Relaxed structures from a DFT study of CH3 adsorbed on Al-terminated NiAl(100)

They can include metastable forms and reference structures, such as a clean host or a free molecule. Learned potentials proposed many of the starting structures, and made any amorphous part.

A slab (Al48CH3Ni36), relaxed in rev-vdW-DF2 with the first 48 atoms held:
88
Lattice="10.3862 0 0 -3.9947 9.5872 0 0 0 25" pbc="T T F"
Al 1.997 0.4 6
Al 5.992 1.198 6
Al -0.399 1.997 6
Al 3.595 2.796 6
Al 7.59 3.595 6
Al 1.198 4.394 6
Al 5.193 5.193 6
Al -1.198 5.992 6
Al 2.796 6.791 6
Al 6.791 7.59 6
Al 0.399 8.389 6
Al 4.394 9.188 6
Ni 0 0 7.44
Ni 3.995 0.799 7.44
Ni 7.989 1.598 7.44
Ni 1.598 2.397 7.44
Ni 5.593 3.196 7.44
Ni -0.799 3.995 7.44
Ni 3.196 4.794 7.44
Ni 7.19 5.593 7.44
Ni 0.799 6.392 7.44
Ni 4.794 7.19 7.44
Ni -1.598 7.989 7.44
Ni 2.397 8.788 7.44
Al 1.997 0.4 8.881
Al 5.992 1.198 8.881
Al -0.399 1.997 8.881
Al 3.595 2.796 8.881
Al 7.59 3.595 8.881
Al 1.198 4.394 8.881
Al 5.193 5.193 8.881
Al -1.198 5.992 8.881
Al 2.796 6.791 8.881
Al 6.791 7.59 8.881
Al 0.399 8.389 8.881
Al 4.394 9.188 8.881
Ni 0 0 10.321
Ni 3.995 0.799 10.321
Ni 7.989 1.598 10.321
Ni 1.598 2.397 10.321
Ni 5.593 3.196 10.321
Ni -0.799 3.995 10.321
Ni 3.196 4.794 10.321
Ni 7.19 5.593 10.321
Ni 0.799 6.392 10.321
Ni 4.794 7.19 10.321
Ni -1.598 7.989 10.321
Ni 2.397 8.788 10.321
Al 1.998 0.4 11.789
Al 5.97 1.188 11.778
Al -0.4 1.998 11.787
Al 3.585 2.781 11.774
Al 7.595 3.592 11.76
Al 1.197 4.369 11.778
Al 5.192 5.193 11.75
Al -1.197 6.017 11.778
Al 2.791 6.795 11.761
Al 6.801 7.605 11.773
Al 0.4 8.389 11.786
Al 4.417 9.199 11.778
Ni 5.596 3.209 13.206
Ni 3.206 4.802 13.209
Ni 7.177 5.587 13.206
Ni 4.793 7.176 13.21
Ni 0.062 0.016 13.321
Ni 3.928 0.783 13.334
Ni 7.941 1.604 13.256
Ni 1.609 2.331 13.328
Ni -0.824 4.038 13.251
Ni 0.822 6.346 13.256
Ni -1.607 8.054 13.327
Ni 2.449 8.785 13.25
Al 5.955 1.197 14.614
Al -0.454 2.035 14.593
Al 3.628 2.844 14.593
Al 7.567 3.612 14.616
Al 1.21 4.357 14.615
Al 5.194 5.192 14.617
Al -1.214 6.027 14.614
Al 2.819 6.778 14.616
Al 6.762 7.546 14.598
Al 0.459 8.351 14.588
Al 4.433 9.189 14.615
Al 1.993 0.398 14.874
C 2.001 0.401 16.872
H 0.987 0.242 17.277
H 2.372 1.359 17.272
H -1.349 9.189 17.272

A slab (Al48CH3Ni36), relaxed in rev-vdW-DF2 with the first 48 atoms held:
88
Lattice="10.3862 0 0 -3.9947 9.5872 0 0 0 25" pbc="T T F"
Al 1.997 0.4 6
Al 5.992 1.198 6
Al -0.399 1.997 6
Al 3.595 2.796 6
Al 7.59 3.595 6
Al 1.198 4.394 6
Al 5.193 5.193 6
Al -1.198 5.992 6
Al 2.796 6.791 6
Al 6.791 7.59 6
Al 0.399 8.389 6
Al 4.394 9.188 6
Ni 0 0 7.44
Ni 3.995 0.799 7.44
Ni 7.989 1.598 7.44
Ni 1.598 2.397 7.44
Ni 5.593 3.196 7.44
Ni -0.799 3.995 7.44
Ni 3.196 4.794 7.44
Ni 7.19 5.593 7.44
Ni 0.799 6.392 7.44
Ni 4.794 7.19 7.44
Ni -1.598 7.989 7.44
Ni 2.397 8.788 7.44
Al 1.997 0.4 8.881
Al 5.992 1.198 8.881
Al -0.399 1.997 8.881
Al 3.595 2.796 8.881
Al 7.59 3.595 8.881
Al 1.198 4.394 8.881
Al 5.193 5.193 8.881
Al -1.198 5.992 8.881
Al 2.796 6.791 8.881
Al 6.791 7.59 8.881
Al 0.399 8.389 8.881
Al 4.394 9.188 8.881
Ni 0 0 10.321
Ni 3.995 0.799 10.321
Ni 7.989 1.598 10.321
Ni 1.598 2.397 10.321
Ni 5.593 3.196 10.321
Ni -0.799 3.995 10.321
Ni 3.196 4.794 10.321
Ni 7.19 5.593 10.321
Ni 0.799 6.392 10.321
Ni 4.794 7.19 10.321
Ni -1.598 7.989 10.321
Ni 2.397 8.788 10.321
Al 1.997 0.4 11.75
Al 5.994 1.222 11.778
Al -0.404 2.001 11.759
Al 3.605 2.812 11.773
Al 7.591 3.594 11.786
Al 1.221 4.405 11.778
Al 5.192 5.194 11.789
Al -1.221 5.982 11.777
Al 2.796 6.791 11.787
Al 6.78 7.575 11.774
Al 0.405 8.385 11.761
Al 4.393 9.162 11.779
Ni 0.012 0.006 13.207
Ni 3.982 0.791 13.208
Ni 1.596 2.387 13.208
Ni 0.747 6.395 13.25
Ni -1.599 8.005 13.211
Ni 8.015 1.554 13.252
Ni 5.583 3.262 13.325
Ni -0.75 3.988 13.254
Ni 3.261 4.807 13.337
Ni 7.129 5.577 13.321
Ni 4.803 7.124 13.333
Ni 2.375 8.834 13.259
Al 1.996 0.401 14.618
Al 5.98 1.237 14.614
Al -0.376 1.981 14.616
Al 3.565 2.747 14.594
Al 7.645 3.558 14.595
Al 1.234 4.397 14.616
Al -1.237 5.991 14.614
Al 2.736 6.827 14.587
Al 6.82 7.634 14.598
Al 0.376 8.402 14.615
Al 4.41 9.153 14.616
Al 5.2 5.19 14.874
C 5.194 5.185 16.872
H 4.899 4.2 17.27
H 6.193 5.421 17.274
H 4.489 5.931 17.274
